First-principles data

crystal, space group, system, theory, remark, electron effective mass m* [m0]
Cs2Pb2AsP, R3m, -, PBEsol, -, 0.38
Pt2NiPdO8, P-1, -, r2SCAN, doubtful, 1.89
Na2MgSnS4, I-42m, -, PBEsol, -, 0.29
Ag4ScGaB2S8, C2, -, SCAN+rVV10, -, 0.25
Zn2Cd2SSe2Te, Amm2, -, r2SCAN+D3(BJ), -, 0.12
C10H4Br2N4S4, P21/c, at 3 GPa, LDA, -, 1.52
defect chalcopyrite mercury selenogallate, -, +3% uniaxial strain parallel to [001], r2SCAN, -, 0.14
distrontium stannate, P2_1/c, -0.8% uniaxial strain parallel to [010], optB88-vdW, -, 0.40